Simulation summary

In8Ga2Sn (C2/m) by DFT (r2SCAN) → lightness (L*) 95, color coordinate a* 0.00, b* value 0.00, CIELAB chroma C* 0.00
Mg7Ga3 (C2/m) by DFT (r2SCAN) → lightness (L*) 91, color coordinate a* -1, b* value -1, CIELAB chroma C* 1
YCoRh2C (P4/mmm) by DFT (r2SCAN) → lightness (L*) 76, color coordinate a* -1, b* value 1, CIELAB chroma C* 2
La6YTe8 (Fm-3m) by r²SCAN+rVV10 → lightness (L*) 45, color coordinate a* 9, b* value -19, CIELAB chroma C* 21
Ca2Cu15Zn2 (R-3m) by DFT (r2SCAN) → lightness (L*) 85, color coordinate a* 5, b* value 3, CIELAB chroma C* 6
Y2PtTe (R-3m) by r²SCAN+rVV10 → lightness (L*) 57, color coordinate a* 13, b* value -8, CIELAB chroma C* 16
Ni2IrZnB (P4/mmm) by DFT (r2SCAN) → lightness (L*) 80, color coordinate a* 0.00, b* value 7, CIELAB chroma C* 7
RhCu5Zn2 (Pbam) by DFT (r2SCAN) → lightness (L*) 84, color coordinate a* -2, b* value 2, CIELAB chroma C* 3
Rh3InSnS2 (R-3m) by DFT (r2SCAN) → lightness (L*) 74, color coordinate a* 7, b* value 7, CIELAB chroma C* 10
Ca3Ru4Ga4 (I-43m) by DFT (r2SCAN) → lightness (L*) 78, color coordinate a* 3, b* value 15, CIELAB chroma C* 15
Ca2Rh4PdSb3 (P-4m2) by DFT (r2SCAN) → lightness (L*) 77, color coordinate a* 0.00, b* value 4, CIELAB chroma C* 4
Zr2IrPt (Pmc21) by DFT (r2SCAN) → lightness (L*) 76, color coordinate a* -1, b* value -2, CIELAB chroma C* 2
TiIrSi (Pnma) by DFT (r2SCAN) → lightness (L*) 76, color coordinate a* 1, b* value 3, CIELAB chroma C* 3
SrMgAl (Pnma) by DFT (r2SCAN) → lightness (L*) 81, color coordinate a* 4, b* value 1, CIELAB chroma C* 5
La8Bi3AsTe4 (R-3m) by r²SCAN+rVV10 → lightness (L*) 62, color coordinate a* 0.00, b* value -4, CIELAB chroma C* 4
AgSeF6 (Fm-3m) by DFT (r2SCAN) → lightness (L*) 73, color coordinate a* 30, b* value 113, CIELAB chroma C* 117